Computed values

* clean Si(001)-2×1, gain peak (mostly the umbrella of CH3 bonded to Si) in the infrared difference spectrum (after less before, reacting groups only, field normal to the surface, 20 cm-1 line width) of the step SiH3CH3(g) → SiH2CH3* + H* (at the two atoms of one dimer (bare Si and bare Si)), 2.4 nm² cell: r2SCAN+rVV10 (remark: the product may have lower forms) harmonic vibrational frequency 1265 cm-1
* HfZrO4 in Pc, C on O's site next to a vacancy of O, polar orthorhombic phase, Hf and Zr in alternate (001) planes, charge +3, at a 3-fold site of O, C1 symmetry, local vibrational mode: the only one, mainly a stretch of O-C: PBEsol at r2SCAN's lattice (remark: its lab check passed, but had no case like this) harmonic frequency 1043 cm-1
* alpha-cristobalite SiO2 (101) surface carrying 4.9 × 10¹⁴ single silanols/cm², band of the torsion of OH bonded to Si (one mode per cell) at the reacting site before the step Hf-O-H* + ZrCl4 → Hf-O-ZrCl3* + HCl (earlier: HfCl4 binds at O-H and loses Cl as HCl, then H2O replaces the grafted group's Cl with OH, releasing HCl (three times)), 1.6 nm² supercell: rev-vdW-DF2 (remark: such values missed their lab check in r2SCAN+rVV10) harmonic vibrational frequency 799 cm-1
* saturated AlN(10-10) with one Al–OH bond per topmost Al and one N–H bond per topmost N, band of the Al-O stretch of OH bonded to Al (mixed with the bend of OH bonded to Al; 3 modes per cell) at the reacting site before the step O-H* + SiMe3(NMe2) → O-SiMe3* + HNMe2, 0.9 nm² supercell: rev-vdW-DF2 intensity-weighted mean harmonic frequency 757 cm-1